Calculated properties

Task: estimate the hybrid DFT (HSE06) result for a neutral Zr monovacancy in ScZrSi (scandium zirconium silicide) [P4/nmm] (supercell size: 24 atoms, reference: pure elements) (remark: doubtful: it includes the strain energy of another functional's geometry).
Answer: defect formation energy 1.86 eV

Q: What does DFT-LDA give for a neutral S vacancy (site 2 of 5) in Mo3VS5Se3 [P3m1] (36-atom cell, from the pure elements) (remark: doubtful: it includes the strain energy of another functional's geometry)?
A: The defect formation energy is 3.69 eV.

Q: What does BLYP give for a neutral Ge monovacancy in Ca2RhGeSn [C2/m] (30-atom host supercell)?
A: The density of states within about 0.4 eV of the Fermi level is 0.532 states/eV per atom.

Task: estimate the DFT (r2SCAN) result for InGa4AsSb4 [Cm].
Answer: lattice constant a 14.33 Å, lattice constant b 4.333 Å and lattice constant c 10.62 Å

Q: What does hybrid DFT (HSE06) give for a (11-20)-oriented surface of HgZn2S2Se [P3m1] (6.0 Å thick film)?
A: The calculated smallest direct gap is 2.547 eV.

Task: estimate the hybrid DFT (HSE06) result for Pb incorporated on the In sublattice (next to 2 Hg and 4 Te) in In2HgTe2 (indium mercury telluride) [P-1] (substituted fraction x = 1/12).
Answer: density of states within about 0.4 eV of the Fermi level 0.299 states/eV per atom

Q: What does r²SCAN+rVV10 give for Rb3Mn2Br7 (rubidium manganese bromide) [I4/mmm] (remark: not the ground state)?
A: The net moment is 0.83 μB/atom.

Q: What does HISS give for the (11-20) surface of Sc2Au4ZnGa [R-3m] (6.9 Å film)?
A: The calculated band gap is 0.00 eV.

Q: What does DFT (PBEsol) give for a (11-20)-oriented surface of Mg-La-Au-Zn compound Mg2LaAu4Zn [R-3m] (11.3 Å thick film)?
A: The surface energy is 0.99 J/m2.

Task: estimate the HISS result for S incorporated on the O sublattice (next to 6 Ba) in Ba3NiO5 (barium nickel oxide) [I4/mcm] (substituted fraction x = 1/20).
Answer: net spin moment of the cell 16 μB and largest spin moment on one atom 2.146 μB

Task: estimate the DFT (PBEsol) result for a neutral He interstitial in Rh2CuSi [P4/mmm] (32-atom cell).
Answer: density of states within about 0.4 eV of the Fermi level 0.405 states/eV per atom

Task: estimate the r²SCAN+D3(BJ) result for Au incorporated on the Hg sublattice in AgCuHgSiSe4 [I-4] (substituted fraction x = 1/4) (remark: doubtful: it includes the strain energy of another functional's geometry).
Answer: substitution energy 0.85 eV

Q: What does DFT (r2SCAN) give for a neutral Cs monovacancy in Cs2ZnSi (cesium zinc silicide) [Cmcm] (32-atom host supercell) (remark: doubtful: the moment doesn't fit the electron count, so bands are partly filled on this k-mesh)?
A: The net spin moment of the cell is 0.780 μB and the largest spin moment on one atom is 0.070 μB.

Task: estimate the PET-OMat-S (machine-learned potential) result for W incorporated on the Ta sublattice (site 2 of 2) in HfTaNbC3 (hafnium tantalum niobium carbide) [P4mm] (substituted fraction x = 1/8).
Answer: substitution energy 1.79 eV

Q: What does vdW-DF-C09 give for a (110)-oriented surface of Zr-Co-Ag compound Zr4CoAg [P4/mmm] (9.0 Å thick film)?
A: The density of states within about 0.2 eV of the Fermi level is 1.058 states/eV per atom and the largest spin moment on one atom is 0.004 μB.

Q: What does DFT (r2SCAN) give for Cd2OSe [I-42d]?
A: The calculated band gap is 0.28 eV.

Task: estimate the DFT (r2SCAN) result for a (101)-oriented surface of Mo-Pt-Cu compound MoPt5Cu4 [P4/mmm] (10.9 Å thick film).
Answer: work function 4.99 eV

Task: estimate the PET-OMat-S (machine-learned potential) result for the La-In-Ga compound La2InGa [P4/mmm].
Answer: lowest optical phonon at the zone centre (negative if imaginary) 70.30 cm⁻¹

Task: estimate the r²SCAN+SOC result for a (100)-oriented surface of SrPd2Sb (strontium palladium antimonide) [Pnma] (3.9 Å thick film).
Answer: density of states within about 0.2 eV of the Fermi level 0.928 states/eV per atom

Task: estimate the r²SCAN+SOC result for Al substituting for Ni in ZrNi2Sb [P63/mmc] (1 in 16).
Answer: density of states within about 0.4 eV of the Fermi level 0.465 states/eV per atom

Q: What does DFT (PBEsol) give for a neutral Ga vacancy in SrCo2Ga2 [I4/mmm] (25-atom cell, from the pure elements)?
A: The defect formation energy is 2.24 eV.

Q: What does hybrid DFT (HSE06) give for a neutral Ca vacancy in Ca2Zn3InGa4 [P-4m2] (30-atom cell)?
A: The density of states within about 0.4 eV of the Fermi level is 0.288 states/eV per atom.

Q: What does DFT (r2SCAN) give for As incorporated on the Ge sublattice (7-fold site) in Y2PtAl6Ge4 (yttrium platinum aluminum germanide) [R-3m] (substituted fraction x = 1/16)?
A: The density of states within about 0.4 eV of the Fermi level is 0.239 states/eV per atom.

Q: What does hybrid DFT (HSE06) give for InGaAl4N2P4 [Cm]?
A: The transverse speed of sound in a polycrystal is 4.095 km/s and the elastic Debye temperature is 522.9 K.

Q: What does DFT (r2SCAN) give for Zr5AlSb3 (zirconium aluminum antimonide) [P63/mcm]?
A: The lattice constant a is 8.686 Å and the lattice constant c is 5.847 Å.

Task: estimate the SevenNet-l3i5 (machine-learned potential) result for Ta8In2SnPbC4 [Imm2].
Answer: volume 16.0 Å³/atom

Task: estimate the DFT-LDA result for a (110)-oriented surface of Hf-Fe-Cu compound Hf2FeCu [P4/mmm] (8.8 Å thick film).
Answer: net moment 0.00 μB/atom

Task: estimate the DFT (r2SCAN) result for a (11-20)-oriented surface of cesium nickel bromide [P63/mmc] (14.8 Å thick film).
Answer: largest spin moment on one atom 1.552 μB

Q: What does hybrid DFT (HSE06) give for a (110)-oriented surface of Heusler NbNi2Sn (6.5 Å thick film)?
A: The calculated band gap is 0.00 eV.
In experiments on bulk NbNi2Sn (Heusler, Fm-3m), the band gap is 0 eV (a metal, no gap).

Task: estimate the DFT-LDA result for a film with its surfaces parallel to the (010) planes of Mo-Cr compound MoCr (approximately 11 Å thick, {110} in cubic notation).
Answer: calculated band gap 0.00 eV

Task: estimate the hybrid DFT (HSE06) result for KLiZnO2 (potassium lithium zinc oxide) [C2/m].
Answer: calculated band gap 3.90 eV

Task: estimate the hybrid DFT (HSE06) result for Au incorporated on the Zn sublattice in Sc3ZnAl3Si2 (scandium zinc aluminum silicide) [P-62m] (16.7% Au doping).
Answer: density of states within about 0.4 eV of the Fermi level 0.368 states/eV per atom